Calculated properties

| formula | symmetry | functional | Γ_4ph/Γ_total of heat-carrying phonons at 300 K (r2SCAN+U, BTE) [%] |
|---|---|---|---|
| delafossite CuGaO2 | R-3m | r²SCAN+U | 15.1 |